Calculated properties

With r2SCAN+rVV10, we obtain for the reaction BuCCH → C6H9* + H* (by C-H scission, opening one of the surface's Si-O bonds; BuCCH = 1-hexyne) on methylated a-SiO2 slab modeling SiOCH, bearing 2.8 Si-CH3 groups and 1.4 OH groups per nm² (supercell area of 1.45 nm²) (remark: one patch of a glass that a learned potential made; the slab may have a lower form) a Bader partial charge on the reacting O atom in the transition-state structure of -1.55 e, a Bader partial charge on the reacting Si atom in the transition-state structure of 3.31 e, a Bader partial charge on the reacting C atom in the transition-state structure of -0.23 e and a Bader partial charge on the reacting H atom in the transition-state structure of 0.52 e.